HfVC (space group Fmmm, orthorhombic); r2SCAN meta-GGA; room-temperature resistivity 46 μΩ-cm
La₂CdAl₇ (space group P4mm, tetragonal); r2SCAN meta-GGA; room-temperature resistivity 36 μΩ-cm
Ca₄AuZn (space group P4/mmm, tetragonal); GGA-PBEsol; room-temperature resistivity 18 μΩ-cm
ZrPtGe₂ (space group P4/nmm, tetragonal); GGA-PBEsol; room-temperature resistivity 31 μΩ-cm